Simulation summary

Formula	Symmetry	System	Functional	c-axis κ_lat at 300 K from first-principles Boltzmann transport (r²SCAN) [W/m-K]
Sm₃AgSiSe₄S₃	No. 173	temperature: 300	r2SCAN+rVV10	1.90
NaCaVO₄	No. 63	temperature: 300	DFT-r2SCAN	3.59